DFT results

| Formula | Symmetry | System | Theory | Result | lab value |
|---|---|---|---|---|---|
| beta-NiAl | - | +2% [111] uniaxial strain, lateral dimensions fixed | DFT-PBEsol | lowest optical phonon at the zone centre (negative if imaginary) 274.0 cm⁻¹ | - |
| BaTiS3 | R3m | - | DFT-PBE | lowest optical phonon at the zone centre (negative if imaginary) 70.92 cm⁻¹ | - |
| ZnTe | P6_422 | biaxially strained by +2.25% in the (0001) plane | DFT-PBEsol | lowest optical phonon at the zone centre (negative if imaginary) 50.15 cm⁻¹ | - |
| Cs2Sn2Cl5Br | Cmmm | - | PET-OMAD-S (machine-learned potential) | lowest optical phonon at the zone centre (negative if imaginary) -29.82 cm⁻¹ | - |
| PbSi5C6 | Cm | - | PET-OMAD-S+D3(BJ) (machine-learned potential) | lowest optical phonon at the zone centre (negative if imaginary) 99.29 cm⁻¹ | - |
| ordered Mg0.25Zn0.75O | Cm | biaxially strained by -2.4% in the (100) plane | rigid-ion Morse (force field) | lowest optical phonon at the zone centre (negative if imaginary) 102.0 cm⁻¹ | - |
| Ni2NBr | P3m1 | - | PET-OMat-S (machine-learned potential) | lowest optical phonon at the zone centre (negative if imaginary) -55.25 cm⁻¹ | - |
| WTiO4 | P-6m2 | on the lattice of WMoO4 | PBE+D3(BJ) | lowest optical phonon at the zone centre (negative if imaginary) -213.9 cm⁻¹ | - |
| PtZn | P6_3/mmc | - | DFT-PBEsol | lowest optical phonon at the zone centre (negative if imaginary) 99.15 cm⁻¹ | - |
| MgCu4S5 | R3m | - | MACE-MPA-0 (machine-learned potential) | lowest optical phonon at the zone centre (negative if imaginary) 32.33 cm⁻¹ | - |
| SnSiC2 | P63mc | - | DFT-PBE | lowest optical phonon at the zone centre (negative if imaginary) 83.70 cm⁻¹; mean electronic relative permittivity 8.455 | - |
| Ge3STe2 | I4/mmm | - | PET-OMAD-S (machine-learned potential) | lowest optical phonon at the zone centre (negative if imaginary) -140.0 cm⁻¹ | - |
| BN | Fmm2 | at 4 GPa | DFT (LDA) | lowest optical phonon at the zone centre (negative if imaginary) 732.0 cm⁻¹ | - |
| AgO4I | I-42m | +1% biaxial strain in the (001) plane, other dimensions held | MACE-MPA-0+D3(BJ) (machine-learned potential) | lowest optical phonon at the zone centre (negative if imaginary) 60.64 cm⁻¹ | - |
| ScTaMnCo | P4mm | - | PET-OMat-S (machine-learned potential) | lowest optical phonon at the zone centre (negative if imaginary) 105.3 cm⁻¹ | - |
| RuIr2Ni | P3m1 | - | MACE-MPA-0 (machine-learned potential) | lowest optical phonon at the zone centre (negative if imaginary) 84.38 cm⁻¹ | - |
| ordered PbSe0.5Te0.5 | P4mm | uniaxial strain ∥ [001]: -1% | GFN1-xTB (tight binding) | lowest optical phonon at the zone centre (negative if imaginary) -32.27 cm⁻¹ | - |
| Ti2Si3C5 | P3m1 | pressurized to 5 GPa | DFT-PBEsol | lowest optical phonon at the zone centre (negative if imaginary) 82.07 cm⁻¹ | - |
| cubic SrTiO3 | Pm-3m | uniaxial strain ∥ [001]: +1.5% | DFT-PBE | lowest optical phonon at the zone centre (negative if imaginary) -197.2 cm⁻¹; mean electronic relative permittivity 6.353 | unstrained SrTiO3 (Pm-3m): electronic permittivity 6.2 (from n squared) |
| chalcopyrite CuGaSe2 | - | biaxially strained by +0.5% in the (001) plane | MACE-MPA-0+D3(BJ) (machine-learned potential) | lowest optical phonon at the zone centre (negative if imaginary) 61.01 cm⁻¹ | - |
| orthorhombic CaBr2 | - | biaxially strained by +2.4% in the (100) plane | DFT-PBEsol | lowest optical phonon at the zone centre (negative if imaginary) 36.51 cm⁻¹ | - |
| ordered PtGe0.5Si0.5 | Pmma | - | PET-OMat-S (machine-learned potential) | lowest optical phonon at the zone centre (negative if imaginary) 39.77 cm⁻¹ | - |
| ε-FeSi | - | biaxially strained by +1.6% in the (001) plane | DFT (r2SCAN) | lowest optical phonon at the zone centre (negative if imaginary) 221.2 cm⁻¹ | - |
| orthorhombic BaPbO3 | - | +1% [100] uniaxial strain, lateral dimensions fixed | PET-OMAD-S (machine-learned potential) | lowest optical phonon at the zone centre (negative if imaginary) 60.00 cm⁻¹ | - |
| Ba2SbI | P4/mmm | ε_biax = +2.4% in the (001) plane, all other strains zero | PET-OMAD-S (machine-learned potential) | lowest optical phonon at the zone centre (negative if imaginary) 29.39 cm⁻¹ | - |
| CaAl2 | I4/mmm | - | DFT-PBEsol | lowest optical phonon at the zone centre (negative if imaginary) 171.8 cm⁻¹ | - |
| Cd4SSeTe2 | Pm | - | PET-MAD-S 1.6 (machine-learned potential) | lowest optical phonon at the zone centre (negative if imaginary) 20.05 cm⁻¹ | - |
| ordered Sn0.125Si0.875 | P-43m | ε_biax = +1% in the (001) plane, all other strains zero | GFN1-xTB (tight binding) | lowest optical phonon at the zone centre (negative if imaginary) 76.92 cm⁻¹ | - |
| Ge2P2Te | - | ultrathin sheet, +1.2% in-plane biaxial strain | MACE-MPA-0 (machine-learned potential) | lowest optical phonon at the zone centre (negative if imaginary) 16.90 cm⁻¹ | - |
| YRuBi | F-43m | - | DFT-PBEsol | lowest optical phonon at the zone centre (negative if imaginary) 114.8 cm⁻¹ | - |
| gray antimony (Sb) | - | uniaxial strain ∥ [11-20]: -2% | PET-OMAD-S (machine-learned potential) | lowest optical phonon at the zone centre (negative if imaginary) 92.00 cm⁻¹ | - |
| Hf2Nb2CN3 | Pm | - | PET-OMat-S (machine-learned potential) | lowest optical phonon at the zone centre (negative if imaginary) 109.7 cm⁻¹ | - |